Computed values

With DFT (r2SCAN), we obtain for NaBa2Sr2B3N6 (space group Fmmm) a directional harmonic mean hole mass ⟨1/m_h*⟩⁻¹ of 0.808 m₀.